SiO₂-covered 4H-SiC(112̄0), C atom (bonded to 4 Si at 1.81 to 1.91 Å; bonded to the added Si; 2.3 Å into the 4H-SiC from the interface) at Si on C's site (charge +2; 2.6 Å into the 4H-SiC from the interface) in a stack | r2SCAN ΔSCF on HSE06 geometries (remark: atoms' shifts narrowly missed their lab check; one small model of the interface; includes a wider rearrangement of the stack; atoms move off their sites; not converged with the cell's size) | C 1s core-level shift relative to the same atom in the defect-free structure: 0.76 eV
corundum-type gallium oxide, Be-on-Ga substitution | HSE | nearest-neighbour Be–O distance, charge state +3: 1.55 Å | off-centre displacement of the Be atom at charge +3: 0.86 Å | nearest-neighbour Be–O distance, charge state +1: 1.63 Å | off-centre displacement of the Be atom at charge +1: 0.53 Å | nearest-neighbour Be–O distance, charge state -1: 1.63 Å | off-centre displacement of the Be atom at charge -1: 0.63 Å
SiH3SiH2 adsorbed on Si-terminated tetragonal MoSi2(112) precovered with 14.5 F per nm², 1.24 nm² cell | r2SCAN+rVV10//rev-vdW-DF2 (remark: the same calculation in rev-vdW-DF2 missed its lab check on clean surfaces; the surface itself rearranges; the layer rearranges into a higher form than its reference, and a lower one may exist; an adsorbed state may be short-lived; the layer has a lower arrangement that the search missed; may include a further rebuilding of the surface) | ΔE_f [SiH₄(g)/H₂(g) reference]: 0.17 eV | coverage-induced change in adsorption energy from the clean surface (positive if weaker): 1.13 eV
hydroxylated wurtzite ZnO(0001), with 5.6 bridging OH per nm², Sn atom (in I3Sn; bonded to 3 I, and to 2 O of the surface) of the adsorbed product of the step O-H* + SnI4 → O-SnI3* + HI, coverage 0.92 per nm² | r2SCAN+rVV10 (remark: the slab has an unscreened polarization field; the product may have lower forms) | d_min(Sn–I): 2.69 Å | largest bonded Sn–I distance: 3.05 Å | shortest Sn–O_surf bond distance: 1.90 Å | maximum Sn–O bond distance to the substrate: 2.06 Å | z coordinate relative to the highest non-hydrogen atom of the slab without adsorbate: 1.6 Å
Ru2Al3 (I4/mmm), La on Ru's site, rich limits set by the pure elements or spontaneous vacancies, ignoring other compounds | optB86b-vdW on r2SCAN geometries (remark: not checked against measurements) | defect formation energy of dissolved La, Ru-rich chemical potentials, bulk La reference: 4.17 eV | defect formation energy of dissolved La, Al-rich chemical potentials, bulk La reference: 2.50 eV
yttrium and gadolinium co-doped monoclinic ZrO₂ (P21/c) on 3.12% and 3.12% of cation sites respectively, with 1.56% of O sites vacant for charge compensation, no applied stress, one SQS realization with cell contents Zr₃₀YGdO₆₃ | r²SCAN (remark: not checked against measurements) | tr(ε_∞)/3: 4.76
initially bare monoclinic HfO2(-111), after adding 5.3 HF per nm², one impact of a neutral 25 eV Ar atom, normal incidence, impact line 1.68 Å from a H atom 0.8 Å below the top and 1.51 Å from an O atom 1.7 Å below the top, slab at 0 K, at peak force on the projectile | r²SCAN (remark: not checked against measurements; one trajectory, not a mean) | potential energy referenced to the undisturbed surface and a distant projectile: 19.44 eV
dinickel silicide (Ni₂Si) (#62), Ta diffusing interstitially, cell setting with b < a < c | r²SCAN (remark: not checked against measurements; the whole cell distorts, so it may depend on the cell's size) | activation energy for migration in the [010] direction: 1.85 eV | E_m (3D): 2.46 eV | transition-state solution energy of Ta, highest saddle, vs. elemental bulk Ta: 5.65 eV